Simulation summary

the (0 0 1) In₂PdSc surface (Cmcm, No. 63) (3.6 Å slab) was studied in HSE, where its mean density of states in a window of roughly ±0.2 eV centred on E_F equals 1.044 states/eV per atom.

Within HSE, an yttrium-on-barium substitution in Al₇ZnBa₂ (P4̄m2, No. 115) (on 1 of 8 sublattice sites) (remark: doubtful: it includes the strain energy of another functional's geometry) is found to have an energy of substitution of -0.03 eV.

Within r²SCAN, YCuSe2 (P2/m) is found to have an average volume per atom of 23.1 A^3/atom.

The (110) surface of BaLa8Ir4 (C2/m) (12.3 Å film) was studied in HSE (remark: doubtful: it includes the strain energy of another functional's geometry), where its E_surf equals 0.81 J/m2.